Calculated properties

the product complex of the gas-phase protolysis Rh(CH3O)F5 + CH3OH → Rh(CH3O)2F4 + HF, doublet
functional: ωB97X-D3(BJ)
remark: spin-contaminated; a ground state's spin is unsure
entropy at 298 K and 1 bar relative to the separated reactants: -155.4 J/(mol K)

intermediate of the gas-phase ligand exchange Mo((CH3)3CN)2(N(CH3)2)2 + BH3 → MoH((CH3)3CN)2(N(CH3)2) + BH2N(CH3)2, singlet, with both the old and the new bonds
functional: ωB97X-D3(BJ)
entropy at 298 K and 1 bar relative to the separated reactants: -175.6 J/(mol K)
Mo-B distance (additional bond between the two reactants): 2.55 Å
Mo-B Mayer bond order (additional bond between the two reactants): 0.16
total Hirshfeld charge on the first reactant's atoms: 0.29 e

entrance complex for the Ir(PF3)4 + H2 abstraction channel of the gas-phase H + IrH(PF3)4 reaction, doublet
functional: ωB97X-D3(BJ)
entropy at 298 K and 1 bar relative to the separated reactants: -58.8 J/(mol K)
total Hirshfeld charge on the first reactant's atoms: -0.01 e
net spin population on the first reactant's atoms: 0.01

pre-reaction complex of the gas-phase ligand exchange TiHBr3 + AlH3 → TiH2Br2 + AlH2Br, singlet
functional: ωB97X-D3(BJ)
entropy at 298 K and 1 bar relative to the separated reactants: -165.6 J/(mol K)
Ti-Al distance (additional bond between the two reactants): 2.47 Å
Ti-Al Mayer bond order (additional bond between the two reactants): 0.66
Ti-H distance (additional bond between the two reactants): 1.91 Å
Ti-H Mayer bond order (additional bond between the two reactants): 0.38
H-Al distance (additional bond between the two reactants): 1.66 Å

product complex of the gas-phase ligand exchange Ru(acac)2(CO)2 + AlCl3 → Ru(acac)Cl(CO)2 + Al(acac)Cl2, singlet; acac: acetylacetonate
functional: ωB97X-D3(BJ)
entropy at 298 K and 1 bar relative to the separated reactants: -194.9 J/(mol K)
Ru-Cl distance (additional bond between the two reactants): 2.37 Å
Ru-Cl Mayer bond order (additional bond between the two reactants): 0.75
O-Al distance (additional bond between the two reactants): 1.96 Å
O-Al Mayer bond order (additional bond between the two reactants): 0.45
total Hirshfeld charge on the first reactant's atoms: 0.34 e

the reactant complex of the gas-phase ligand exchange Mo(CH2CHCH2)4 + AlH3 → MoH(CH2CHCH2)3 + AlH2(CH2CHCH2), singlet
functional: ωB97X-D3(BJ)
entropy at 298 K and 1 bar relative to the separated reactants: -130.6 J/(mol K)
total Hirshfeld charge on the first reactant's atoms: 0.23 e

gas-phase adduct of RhF6 with CH3SH preceding protonolysis to Rh(CH3S)F5 and HF, quartet
functional: ωB97X-D3(BJ)
entropy at 298 K and 1 bar relative to the separated reactants: -127.2 J/(mol K)
F-S distance (additional bond between the two reactants): 2.34 Å
F-S Mayer bond order (additional bond between the two reactants): 0.20
total Hirshfeld charge on the first reactant's atoms: -0.55 e
net spin population on the first reactant's atoms: 2.14

reactant complex of the gas-phase ligand exchange Ti(N(CH3)2)2Cl2 + Al(CH3)3 → Ti(N(CH3)2)2(CH3)Cl + Al(CH3)2Cl, singlet
functional: ωB97X-D3(BJ)
entropy at 298 K and 1 bar relative to the separated reactants: -221.9 J/(mol K)
Ti-Al distance (additional bond between the two reactants): 2.86 Å
Ti-Al Mayer bond order (additional bond between the two reactants): 0.14
N-Al distance (additional bond between the two reactants): 1.95 Å
N-Al Mayer bond order (additional bond between the two reactants): 0.52
total Hirshfeld charge on the first reactant's atoms: 0.11 e

the reactant complex of the gas-phase ligand exchange ZnCl2 + SiH(CH3)3 → ZnHCl + SiCl(CH3)3, singlet
functional: ωB97X-D3(BJ)
entropy at 298 K and 1 bar relative to the separated reactants: -120.2 J/(mol K)
Zn-Si distance (additional bond between the two reactants): 2.91 Å
Zn-Si Mayer bond order (additional bond between the two reactants): 0.16
total Hirshfeld charge on the first reactant's atoms: -0.15 e

pre-reaction complex of the gas-phase ligand exchange MoHCl3 + BH3 → MoH2Cl2 + BH2Cl, triplet
functional: ωB97X-D3(BJ)
entropy at 298 K and 1 bar relative to the separated reactants: -143.9 J/(mol K)
Mo-B distance (additional bond between the two reactants): 2.15 Å
Mo-B Mayer bond order (additional bond between the two reactants): 0.62
Mo-H distance (additional bond between the two reactants): 2.02 Å
Mo-H Mayer bond order (additional bond between the two reactants): 0.23
H-B distance (additional bond between the two reactants): 1.26 Å

the reactant complex of the gas-phase protolysis Ti(CH3O)Cl3 + CH3OH → Ti(CH3O)2Cl2 + HCl, singlet
functional: ωB97X-D3(BJ)
entropy at 298 K and 1 bar relative to the separated reactants: -161.7 J/(mol K)
total Hirshfeld charge on the first reactant's atoms: -0.20 e

reactant complex of the gas-phase abstraction Mo((CH3)3CN)2(N(CH3)2)2 + OH → Mo((CH3)3CN)2(CH3NCH2)(N(CH3)2) + H2O, doublet
functional: ωB97X-D3(BJ)
entropy at 298 K and 1 bar relative to the separated reactants: -148.4 J/(mol K)
Mo-O distance (additional bond between the two reactants): 2.01 Å
Mo-O Mayer bond order (additional bond between the two reactants): 0.83
total Hirshfeld charge on the first reactant's atoms: 0.31 e
net spin population on the first reactant's atoms: 0.98

product complex of the gas-phase protolysis NiCp2 + PH3 → Ni(PH2)Cp + CpH, triplet
functional: ωB97X-D3(BJ)
entropy at 298 K and 1 bar relative to the separated reactants: -109.8 J/(mol K)
total Hirshfeld charge on the first reactant's atoms: 0.20 e
net spin population on the first reactant's atoms: 1.82

reactant complex of the gas-phase protolysis Ru(Me-amd)2(CO)2 + (CH3)2NNH2 → Ru(CH3N(CH3)NH)(Me-amd)(CO)2 + HMe-amd, singlet; HMe-amd: N,N'-dimethylacetamidine, Me-amd: N,N'-dimethylacetamidinate
functional: ωB97X-D3(BJ)
entropy at 298 K and 1 bar relative to the separated reactants: -219.1 J/(mol K)
total Hirshfeld charge on the first reactant's atoms: -0.11 e

gas-phase adduct of Hf(NH2)3I with NH3 preceding protonolysis to Hf(NH2)4 and HI, singlet
functional: ωB97X-D3(BJ)
entropy at 298 K and 1 bar relative to the separated reactants: -131.7 J/(mol K)
total Hirshfeld charge on the first reactant's atoms: -0.24 e

reactant complex of the gas-phase protolysis SiH3N(CH3)2 + CH3C(O)OH → SiH2(N(CH3)2)(OC(CH3)(O)) + H2, singlet
functional: ωB97X-D3(BJ)
entropy at 298 K and 1 bar relative to the separated reactants: -162.9 J/(mol K)
total Hirshfeld charge on the first reactant's atoms: 0.10 e

reactant complex for gas-phase oxidative addition of CH3OH to Co(CO)3 to give CoH(CH3O)(CO)3, doublet
functional: ωB97X-D3(BJ)
entropy at 298 K and 1 bar relative to the separated reactants: -135.3 J/(mol K)
total Hirshfeld charge on the first reactant's atoms: -0.21 e
net spin population on the first reactant's atoms: 0.98

the product complex of the gas-phase protolysis MoHCp(CO)3 + N2H4 → MoH(NH2NH)(CO)3 + CpH, singlet
functional: ωB97X-D3(BJ)
entropy at 298 K and 1 bar relative to the separated reactants: -161.3 J/(mol K)
total Hirshfeld charge on the first reactant's atoms: 0.01 e

reactant complex (RC) of WCl5(g) + Si(NH2)(OSiH3)3(g) → W(NHSi(OSiH3)3)Cl4(g) + HCl(g), doublet; second reactant: a molecular model of an amino group on oxide; surface modeled: silicon oxynitride
functional: ωB97X-D3(BJ)
entropy at 298 K and 1 bar relative to the separated reactants: -208.4 J/(mol K)
total Hirshfeld charge on the first reactant's atoms: -0.11 e
net spin population on the first reactant's atoms: 0.98

gas-phase adduct of BBr3 with (CH3)2NNH2 preceding protonolysis to BBr2NHN(CH3)2 and HBr, singlet
functional: ωB97X-D3(BJ)
entropy at 298 K and 1 bar relative to the separated reactants: -191.5 J/(mol K)
total Hirshfeld charge on the first reactant's atoms: -0.37 e

reactant complex of the gas-phase abstraction Ir(MeCp)(chd) + O → Ir(cyclo[CH2CHCHCHCHCH])(MeCp) + OH, triplet; chd: 1,3-cyclohexadiene
functional: ωB97X-D3(BJ)
entropy at 298 K and 1 bar relative to the separated reactants: -110.7 J/(mol K)
Ir-O distance (additional bond between the two reactants): 1.79 Å
Ir-O Mayer bond order (additional bond between the two reactants): 1.54
total Hirshfeld charge on the first reactant's atoms: 0.27 e
net spin population on the first reactant's atoms: 1.07

product-side complex on the gas-phase ligand-exchange pathway from WH3Cl3 + AlH3 to WH4Cl2 + AlH2Cl, singlet
functional: ωB97X-D3(BJ)
entropy at 298 K and 1 bar relative to the separated reactants: -150.7 J/(mol K)
W-Al distance (additional bond between the two reactants): 2.67 Å
W-Al Mayer bond order (additional bond between the two reactants): 0.52
W-H distance (additional bond between the two reactants): 1.77 Å
W-H Mayer bond order (additional bond between the two reactants): 0.58
H-Al distance (shorter additional bond between the two reactants): 1.78 Å

intermediate complex on the reactant side of the transition state for the gas-phase insertion MoOCl4 + GeH2 → MoO(GeH2Cl)Cl3, singlet
functional: ωB97X-D3(BJ)
entropy at 298 K and 1 bar relative to the separated reactants: -151.1 J/(mol K)
Mo-H distance (additional bond between the two reactants): 2.06 Å
Mo-H Mayer bond order (additional bond between the two reactants): 0.32
total Hirshfeld charge on the first reactant's atoms: 0.07 e

pre-reaction complex of the gas-phase ligand exchange RhHF5 + AlH3 → RhH2F4 + AlH2F, quartet
functional: ωB97X-D3(BJ)
remark: a species has a lower, rearranged form
entropy at 298 K and 1 bar relative to the separated reactants: -149.8 J/(mol K)